First-principles data

r²SCAN+rVV10 predicts that monoclinic YCu5S4 (Cc) has a formation energy of -0.8 eV per atom.
r²SCAN predicts that tetragonal FePd7 (I4/mmm) has a net magnetic moment of 0.7 μB per atom.
r²SCAN+U gives monoclinic Fe3ScO6 (P21) a net magnetic moment of 0.0 μB per atom.
r²SCAN+rVV10 predicts that monoclinic Bi2B9S9 (P2/m) has a density of 4.09 g/cm³, an energy above competing phases of 17 meV/atom and a cohesive energy of 4.90 eV/atom.
r²SCAN predicts that CaPdO2 (C2/m) has a volume of 13 Å³ per atom.
diffusion Monte Carlo on cohesion (with LDA's fixed nodes, against r²SCAN+rVV10) predicts that orthorhombic Be2AsN3 (Cmc21) has a correction by diffusion Monte Carlo to the cohesive energy of -0.17 eV per atom.
r²SCAN gives orthorhombic Pt2In3Al (Ibam) a density of 10.19 g/cm³, an energy above competing phases of 30 meV/atom, a cohesive energy of 4.36 eV/atom and a states at Fermi level of 0.35 per eV per atom.
r²SCAN+U+rVV10 gives monoclinic CrSnSeO4 (P21) a density of 5.25 g/cm³, an energy above competing phases of 100 meV/atom and a states at Fermi level of 0.01 per eV per atom.
r²SCAN+rVV10 predicts that triclinic Y2PtP2S (P1) has a formation energy of -1.5 eV per atom.
HSE06 gives orthorhombic ReBr2Cl2 (Cmmm) a calculated least direct gap of 1.24 eV.
r²SCAN predicts that tetragonal Ni4Pd7Zn (P4/mmm) has a volume of 13 Å³ per atom.
r²SCAN predicts that BaSrCrRuO6 (F-43m) has a calculated band gap of 0.8 eV.
r²SCAN+U predicts that triclinic BaV4O10·4H2O (P-1) has a bulk modulus of 57 GPa.
r²SCAN predicts that MgSn(BO3)2 (R-3) has a net magnetic moment of 0.0 μB per atom.
r²SCAN+U+rVV10 predicts that monoclinic CrSnF7 (P21) has a net magnetic moment of 0.0 μB per atom.
r²SCAN gives monoclinic Fe2Al9 (P21/c) a density of 3.57 g/cm³, an energy above competing phases of 35 meV/atom, a cohesive energy of 3.92 eV/atom and a states at Fermi level of 0.31 per eV per atom.
HSE06 gives tetragonal Mn2ZnAs2 (P42/nmc) a calculated band gap of 1.3 eV.
r²SCAN predicts that orthorhombic Ba2AgTaO5 (Cmcm) has a formation energy of -2.7 eV per atom.
r²SCAN gives CoNi5Si4 (P21/m) a density of 6.70 g/cm³, an energy above competing phases of 73 meV/atom, a cohesive energy of 5.10 eV/atom and a states at Fermi level of 0.50 per eV per atom.
r²SCAN+rVV10 predicts that tetragonal La2ZnNiS6 (P4/mnc) has a formation energy of -1.4 eV per atom.
r²SCAN gives monoclinic AcFe2Ge2 (C2/m) a net magnetic moment of 0.0 μB per atom.
r²SCAN+rVV10 gives tetragonal Mg3SnP2Se2 (P-4m2) a volume of 25 Å³ per atom.
PBEsol gives Ti3Nb2Mn6Al (P-3m1) a logarithmic mean energy of the phonons that couple of 20.4 meV, a London penetration depth without defects of 92 nm, a coherence length without defects of 34 nm, a spread of the superconducting gap over the Fermi surface of 33 % and a product of λ and the phonons' mean square energy of 347 meV².
r²SCAN gives Co2B (Cmcm) a formation energy of -0.1 eV per atom.
r²SCAN+U predicts that rhombohedral SrTiO2 (R-3) has a largest atomic moment of 0.89 μB and a magnetisation of 0.00 T.
r²SCANh predicts that orthorhombic K2TiSe3 (Cmc21) has a volume of 30 Å³ per atom.
r²SCAN predicts that orthorhombic Mn5FeIr3 (Cmcm) has a formation energy of -0.3 eV per atom.
r²SCAN predicts that beta-magnesium molybdate (C2/m) has a net magnetic moment of 0.0 μB per atom.
r²SCAN+rVV10 gives tiemannite (mercuric selenide) a net magnetic moment of 0.0 μB per atom.
a fit to the RPA's screening (on r²SCAN's bands) predicts that tetragonal lanthanum oxyselenide (La2O2Se) (I4/mmm) has an inverse range of the screening of 1.33 Å⁻¹.
r²SCAN gives hexagonal LaY2H6 (P-62m) a formation energy of -0.5 eV per atom.
r²SCAN+U predicts that Cu3NiO5 (P63/mmc) has a largest atomic moment of 1.52 μB, a magnetisation of 0.08 T, a size of the spin polarisation at Fermi level of 81 % and a lead of parallel spins over the best other order of -79 meV per magnetic atom.